## Cs6Se2ICl [P-6m2]
r2SCAN results
E_f: -1.40 eV per atom

## ZrSSe [P-3m1]
optB88-vdW results
shear modulus (VRH average): 23.04 GPa
E_Hill: 56.89 GPa
c11: 123.7 GPa
c12: 25.63 GPa
c13: 9.55 GPa

## rhombohedral LaBiAl2O6 [R32, #155], +2% biaxial strain parallel to (0001)
PBEsol results
atomic volume: 11.2 Å³/atom

## ZrVH4 [C2/m], on the lattice of ZrTiH4
PBEsol results
calculated E_g: 0.00 eV